Calculated properties

MnTaO4 (P-1) by r2SCAN+U => bulk modulus B 177 GPa
Fe2Co3Ge (P-3m1), j: 0.3, double counting: fixed, bands: r2scan, kelvin: 600 by r2SCAN+DMFT at 600 K with J = 0.3 eV and a fixed double counting => relative change in resistivity for a tenfold reduction in the assumed scattering rate 29 %, electronic thermal conductivity κe in the paramagnetic state at 600 K from DMFT 20.4 W m-1 K-1
ZnAs (Pbca) by AMSET without the carriers' screening of phonons (r2SCAN's bands fitted to HSE06's, with spin-orbit coupling) => AMSET-calculated electron mobility μe at 600 K 180 cm² V⁻¹ s⁻¹, peak n-type thermoelectric power factor S²σ at 600 K from AMSET 51.4 μW/(cm K²), S (AMSET, ne = 10¹⁹ cm⁻³, T = 600 K) -343 μV K⁻¹, maximum figure of merit zT under electron doping at 600 K using an assumed lattice thermal conductivity 1.53, electron mobility μe at 600 K along the second-highest-mobility axis (AMSET) 180 cm² V⁻¹ s⁻¹, 1/τ_POP (electrons, pure crystal, 600 K) 39.2 per ps
indium arsenide (InAs) (P42/mnm), temperature: 300, grain: 20 by Boltzmann equation in PET-MAD, on a structure that the potential relaxed and DFT didn't => average lattice thermal conductivity at 300 K for a grain size of 20 nm (BTE, machine-learning potential) 2.36 W m-1 K-1
rhombohedral lithium niobate (R3c) by Boltzmann equation in r2SCAN => fractional contribution of intermode tunnelling to κph at T = 300 K from the phonon Boltzmann equation in r2SCAN 10.15 %, anisotropy factor κ_lat(max)/κ_lat(min) at T = 300 K from the BTE with the r2SCAN meta-GGA 1.34, 300 K lattice thermal conductivity (LTC) in the lowest-κ direction from r2SCAN Boltzmann transport calculations 4.12 W m-1 K-1, mean relative phonon linewidth at 300 K (BTE, r2SCAN) 3.00 %, BTE-calculated mean phonon thermal conductivity κph at 300 K using the r²SCAN functional 4.58 W m-1 K-1, average lattice thermal conductivity at 300 K for a grain size of 50 nm (r2SCAN) 3.3 W m-1 K-1; vs expt.: thermal conductivity 4.18 W/(m K)
Cu2TeBr (P4mm) by anisotropic Eliashberg theory in r2SCAN => anisotropic Eliashberg Tc (r2SCAN) 0.3 K
Tm5Co2Au (I4/mcm) by r2SCAN => ρ 10.95 g/cc, DOS at EF 0.62 per eV per atom
TmMoO4F (P21/c) by r2SCAN+rVV10 => ρ 6.23 g/cc, energy relative to the most stable decomposition products -2 meV atom⁻¹
(116)-oriented YCu2Ge2 surface (I4/mmm) by PBEsol => work function φ 4.05 eV
RbSn2Sb2 (C2/m) by r2SCAN+rVV10 => bulk modulus B 31 GPa
Ga2BiAs (P-4m2) by r2SCAN+rVV10 => mean atomic volume 26.8 Å3/atom
kesterite copper zinc silicon sulfide by derived from AMSET without the carriers' screening of phonons (r2SCAN's bands fitted to HSE06's, with spin-orbit coupling), and from the phonons' Boltzmann equation (r2SCAN+rVV10) => peak dimensionless figure of merit for electron carriers at 300 K with the calculated phonon thermal conductivity κph 0.0226
(10-12)-oriented TiCrC2 surface (P63/mmc), no spin by PBEsol => work function φ 4.70 eV
AcGaO3 (Pm-3m) by G0W0 with spin-orbit coupling => theoretical bandgap 5.57 eV
μ-W6Fe7 by r2SCAN => formation energy 0.13 eV per atom
Na3LaO3 (P-31m) by HSE06 => theoretical bandgap 4.27 eV
LaCrTeO6 (P-31c) by r2SCAN+DMFT at 600 K with no U on the anions, paramagnetic, at long wavelengths => long-wavelength index of refraction from dynamical mean-field theory 2.078
Na2ZnGeO4 (Pc), temperature: 300, mass of: Ge, mass: 28.0 by Boltzmann equation in r2SCAN, with Ge's mass set to 28 => r2SCAN Boltzmann-transport lattice thermal conductivity κ_lat at 300 K, averaged over x, y and z, with the mass of one element artificially changed 6.44 W m-1 K-1, lattice thermal conductivity along the most conductive direction at 300 K (BTE, r2SCAN, atomic mass of one element changed) 7.63 W m-1 K-1, r2SCAN BTE phonon thermal conductivity κph in the direction of poorest heat conduction at 300 K, with one element assigned a different mass 4.96 W m-1 K-1, r2SCAN-BTE phonon thermal conductivity anisotropy factor (highest/lowest direction) at 300 K after changing the atomic mass of one element 1.54, mean phonon thermal conductivity of the isotopically pure crystal at 300 K from the Boltzmann transport equation in r2SCAN, with the mass of one element altered 6.49 W m-1 K-1, average frequency-normalised phonon broadening at 300 K from Boltzmann transport in r2SCAN with a modified mass for one element 2.39 %
TiSnO4 (Cmmm) by r2SCAN, harmonic => lowest Γ-point optical phonon frequency (r2SCAN, negative if imaginary) -104 cm^-1, max. phonon frequency at q = 0 (r2SCAN, without NAC) 785 cm^-1, lowest wavenumber of the cell-doubling phonons calculated with r2SCAN (negative if imaginary) -93 cm^-1, r2SCAN imaginary soft-mode frequency (most negative value, 0 if none) -104 cm^-1, ω_max (r2SCAN) 810 cm^-1
Ag2GaBSe4 (I-4) by HSE06 => κph(300 K) along a from HSE06 Boltzmann transport calculations 0.94 W m-1 K-1, b-axis lattice thermal conductivity at 300 K (HSE06, phonon BTE) 0.94 W m-1 K-1, c-axis lattice thermal conductivity at 300 K from the Boltzmann transport equation with HSE06 0.74 W m-1 K-1, MFP below which phonons contribute 50% of κ_lat at 300 K (HSE06, BTE) 11.7 nm, isotopically pure mean κL at 300 K (HSE06, BTE) 0.88 W m-1 K-1, relative weight of the four-phonon channel in the scattering of phonons that carry heat, from HSE06-based Boltzmann transport at 300 K 25.0 %
(100)-oriented Sc6Ni16Ge7 surface (Fm-3m) by r2SCAN => surface energy per unit area 1.86 J m⁻²
Ag5B3 (I4/mcm) by G₀W₀@r2SCAN => excited-electron lifetime at 2 eV from one-shot GW 7.7 fs, G0W0 electron inelastic mean free path at 2 eV 3.5 nm, G0W0 electron inelastic mean free path at 5 eV 1.4 nm, inelastic lifetime τ of 2 eV holes in the G0W0 approximation 9.1 fs, inelastic mean free path (IMFP) of 2 eV holes from G₀W₀ 3.9 nm
YInN2 (Pmma) by r2SCAN => ρ 6.04 g/cc, energy relative to the most stable decomposition products 109 meV atom⁻¹, atomization energy per atom 4.94 eV per atom
Rb3In2Sb2 (Immm) by PBEsol => mean atomic volume 40.3 Å3/atom
(10-1)-oriented K3EuV2O8 surface (P21/m) by r2SCAN => surface energy per unit area 0.40 J m⁻²
Zr2SnSi3 (Pmmn) by r2SCAN => formation energy -0.47 eV per atom
Ga2TeSe2 (I41md), temperature: 900, bands: hse06, carriers: electrons, doping: 19 by phonons at Γ and the response to a field (r2SCAN+rVV10) => low-frequency dielectric constant used as input to AMSET 8.9, effective polar optical phonon energy ħω_po 24 meV
(310)-oriented Ag2CdGeSe4 surface (Pna21) by r2SCAN (remark: perhaps lowered by a distortion) => surface energy per unit area 0.27 J m⁻²
(10-14)-oriented Hf2NbC surface (R-3m) by r2SCAN => work function φ 3.70 eV
Pd4Au3 (Immm) by r2SCAN => spin polarization of the current (negative for minority spin) 0.00 %, lowest Drude plasma frequency in any crystal direction 4.71 eV, plasma frequency maximized over polarization directions 5.81 eV, resistivity–mean free path product 9.7 10⁻¹⁶ Ω m², (ρλ)_min (best transport axis) 7.0 10⁻¹⁶ Ω m², ρλ figure of merit along the least favorable axis 14.0 10⁻¹⁶ Ω m²
MgZn4Te5 (P3m1) by r2SCAN+rVV10 with independent particles and G0W0's gap, at long wavelengths => zero-frequency birefringence at the independent-particle level 0.009, independent-particle refractive index in the long-wavelength limit 2.55
Cs2PbO2 (P-1) by r2SCAN+rVV10 => magnetic moment 0.00 μB/atom